According to r2SCAN+rVV10, a (110) slab of NiRu4Hf5 (P4/mmm, tetragonal) (9.0 Å slab) has a surface energy of 2.57 J/m². At the r2SCAN level, the (010) surface of Nb2NiAs (P21/m) (7.2 Å film) shows a surface energy of 2.34 J/m². At the rMS-RPBEl level, a (10-11) slab of trigonal barium disilicide (P-3m1, trigonal) (11.6 Å slab) (remark: doubtful: it includes the strain energy of another functional's geometry) shows a surface energy of 0.41 J/m². According to PET-OMAD-S (machine-learned potential), a (11-20) slab of GaIrSrBa (R3m, rhombohedral) (8.7 Å slab) has a surface energy of 0.52 J/m². According to PBEsol, the (100) surface of HfMn4As2 (P42/mnm) (10.4 Å film) (remark: doubtful) has a surface energy of 1.91 J/m². According to HISS, a (010) slab of NiPdGe2 (P2_1/m, monoclinic) (3.5 Å slab) (remark: doubtful: it includes the strain energy of another functional's geometry) has a surface energy of 1.33 J/m². According to r2SCAN, a (11-20) slab of GaZnMn4C2 (P-6m2, hexagonal) (4.3 Å slab) (remark: doubtful) has a surface energy of 1.97 J/m². According to r2SCAN+D3(BJ), a (100) slab of LiRbBr2 (Immm, orthorhombic) (6.4 Å slab) has a surface energy of 0.35 J/m².